{"formula": "lithium boride (Li2B)", "sg": "Cmcm", "xc": "r2SCAN, for the best-conducting or the mean polarisation", "energy of the lowest plasmon for the best-conducting or the mean polarisation [eV]": 7.50}